Computed values

Ca2PI [R-3m, No. 166]
functional: an optimally tuned hybrid (PBE-based, with a spin-orbit correction)
calculated excess of the least direct gap over the band gap, by the optimally tuned hybrid: 0.37 eV